* CaInMg (space group #62), v_Ca^{0} defect, 24-atom simulation cell: r2SCAN mean outward NN displacement Δr around the defect -0.009 Å, maximum displacement of a host atom from its unrelaxed position 0.148 Å
* Ca5LaN4(100) (space group #12), 7.6-Å-thick slab: r2SCAN E_vac − E_F 3.17 eV